DFT results

EtSH adsorbed on dried amorphous SiO2, with strained, exposed Si and 1.4 free OH per nm², coverage 0.69 per nm², reacted: split into C2H5S (on Si) and H (on O), 1 S-H bond opened by ωB97M-V//r2SCAN+rVV10 (remark: the same calculation in r2SCAN+rVV10 missed its lab check; one small patch, and a learned potential made the glass; the surface is metastable, as it has a lower form; other products may be lower) => E_ads for reactive adsorption from the gas phase (negative if exothermic) -1.16 eV
C2H4 on Si(100)(2×1) with a single OH and a single H on each dimer, the OH groups aligned on one side of the row, coverage 0.85 per nm², reacted: 2 of its C on 1 Si, inserted into a surface bond, and in the surface 1 Si-Si bond opened by RPBE-D3//r2SCAN+rVV10 (remark: not checked against measurements; other products may be lower) => E_ads for reactive adsorption from the gas phase (negative if exothermic) -1.07 eV